TPSS predicts that a neutral antimony vacancy in LiSbSe$_2$ in #166 (28-atom cell, from the pure elements) has a formation energy of 1.8 eV.